DFT results

ordered W<sub>0.5</sub>Mo<sub>0.5</sub>O<sub>2</sub> [P2<sub>1</sub>/c, No. 14]
functional: r2SCAN+U
shear modulus: 99 GPa
Young's modulus: 259 GPa

Ta<sub>2</sub>NbRe [Fm-3m, No. 225]
functional: DFT (r2SCAN)
shear modulus: 74 GPa
Young's modulus: 202 GPa